Computed values

formula  symmetry  system  theory  formation energy [eV atom⁻¹]  experiment
double perovskite Cs2NaFeCl6  Fm-3m  -  r2SCAN+U+rVV10  -1.85  -
Ru₄LaSrAs₄  Cmmm  -  r2SCAN  -0.81  -
ZnOs₇B₂  P3̄m1  -  PBE  -0.06  -
Ba2Fe2O5  I4/mmm  -  r2SCAN+U  -2.28  -
InNaTe₂  I4̄2d  -  PBE  -0.59  -
WOsB2  Pmc21  -  r2SCAN  -0.07  -
Si₂N₂H₃Cl₁₃  P1  -  PBE+D3  -0.71  -
HfRb₂F₆  P3̄m1  -  r2SCAN  -3.70  -
NbMnH7  C2/c  -  r2SCAN  -0.01  -
AuAgBr₃Cl  Cc  spin-unpolarized  r2SCAN+rVV10  -0.37  -
Hf₂S  P6₃/mmc  spin-unpolarized  HSE06+D3  -1.27  -
BaNd2FeO5  I4/mcm  -  r2SCAN+U  -3.05  -
MnZn₂I₆  P2/c  -  r2SCAN+U+rVV10  -0.70  -
4H-ZnS  P6₃mc  -  r2SCAN  -0.98  ZnS (phase not stated): formation enthalpy -205.98 kJ/mol, or -1.0674 eV/atom (298.15 K)
Yb3Pd4Ge4  Immm  -  PBE  -0.78  -
VBrF₂  I4₁/amd  -  r2SCAN+U+rVV10  -2.46  -